First-principles data

| Formula | System | Method | Remark | Result |
|---|---|---|---|---|
| glassy HfSiO4 | reaction Hf-O + CH3OH → Hf-OCH3 + H-O of one molecule with one Hf-O bond, pre-reaction complex, site: 1.87 Å Hf–O bond selected for low product energy, Hf coordinated by 6 O, leaving O by 2 Hf, angle to the bond 149° | r2SCAN+rVV10 | a learned potential made the glass; other bonds change too | d(Hf–O) between the attacked and leaving atoms 1.92 Å; Hf(attacked)–O(molecule) distance 2.20 Å; separation between the incoming molecule's O and the transferred H 1.00 Å; leaving O–transferred H separation 2.38 Å |
| amorphous HfAl2O5 | reaction Hf-O + H2 → Hf-H + H-O of one molecule with one Hf-O bond, at one 2 Å bond picked as typical, with the attacked Hf bonded to 7 O, and the leaving O to 1 Al and 2 Hf at angles of 103° and 121° to the bond, in the product | r2SCAN+rVV10 | a learned potential made the glass; the attacked bond doesn't fully break | d(Hf–O) between the attacked and leaving atoms 2.29 Å; interatomic distance from the attacked Hf center to the attacking H of the reacting molecule 1.83 Å; H–H separation between the attacking and transferring atoms of the molecule 3.24 Å; leaving O–transferred H separation 0.98 Å |
| glassy HfO2 | reaction Hf-O + H2S → Hf-SH + H-O of one molecule with one Hf-O bond, reactant state with the molecule at one representative scissile bond (2.01 Å), target Hf centre bound to 5 O, leaving-group O bound to 3 Hf at 104° and 137° to the scissile bond | r2SCAN+rVV10 | a learned potential made the glass; other bonds change too | d(Hf–O) between the attacked and leaving atoms 2.03 Å; Hf(attacked)–S(molecule) distance 2.76 Å; separation between the incoming molecule's S and the transferred H 1.35 Å; leaving O–transferred H separation 2.04 Å |